formula  symmetry  functional  result
Pt4La3Ge2  C2/m  r2SCAN meta-GGA  mean Bader charge (La) 1.68 e; mean Bader charge (Pt) -1.17 e; mean Bader charge (Ge) -0.19 e
TaZnBa2O6  Fm-3m  HSE06 hybrid DFT  sizes of the largest moments within atomic spheres (O) 0.16 μB
Li2CdCrCl6  P1  r2SCAN+U  formation energy -1.61 eV per atom
C13H12ClNO  P21  r2SCAN+rVV10  field gradient Vzz (O) -14.3 ×10²¹ V/m²; field gradient's asymmetry (O) 0.81; quadrupole coupling size (O) 8.86 MHz; highest NQR line (O) 2.42 MHz; field gradient Vzz (N) -3.10 ×10²¹ V/m²; field gradient's asymmetry (N) 0.98